Simulation summary

MgAl2Sb2Se4 (space group P-3m1) was studied in G0W0 with spin-orbit coupling, where its calculated band gap equals 0.98 eV. La2NbAg (space group P4/nmm) was studied in DFT-PBEsol, where its calculated band gap equals 0.00 eV. Within DFT-HSE06, triclinic Zr(HPO4)F2 (space group P-1) is found to have a calculated band gap of 6.58 eV. rhombohedral Sr7Al6ZrO18 (space group R-3) was studied in DFT-HSE06, where its calculated band gap equals 4.98 eV. Within DFT-HSE06, rhombohedral MgZr2CN2 (space group R3m) is found to have a calculated band gap of 1.28 eV. hexagonal MgW2CoP4 (space group P63/mmc) was studied in r2SCAN+rVV10, where its calculated band gap equals 0.00 eV. Within DFT-r2SCAN, VWN3 (space group P3m1) is found to have a calculated band gap of 0.00 eV. Tl2Cu2SiTe4 (space group Ibam) was studied in r2SCAN+rVV10, where its calculated band gap equals 0.00 eV.